| Formula | System | Functional | Remark | NQCC C_Q for ¹⁷O [MHz] |
|---|---|---|---|---|
| amorphous InGaZnO4 | O atom (bonded to 2 Ga and 1 Zn; 3.00 Å from the defect) at interstitial H (charge +1; as a hydroxyl; nearest metals In at 2.6 Å, Ga at 2.7 Å, Zn at 2.7 Å, Zn at 2.8 Å and Ga at 3.0 Å) | HSE06 on r2SCAN geometries | such values missed their lab check; a learned potential made the glass | 5.23 |